First-principles data

With DD-PBE0 on HSE06 geometries, we obtain for Al on La's site in hexagonal La2O3 in P-3m1 (charge -1, spin 1/2, about Cs symmetry, nucleus: La with 7 O at 2.32 to 2.73 Å, 3.86 Å from the atom with the most spin, mean of 2 alike) (remark: hardly checked against measurements for such a metal; the cell is far too small for this state; the orbital term is left out, and may be large; the isotropic part lacks core polarization) a ¹³⁹La Fermi contact hyperfine coupling of 21.0 MHz and a b(¹³⁹La) (A∥ = a_iso + 2b) of -0.35 MHz.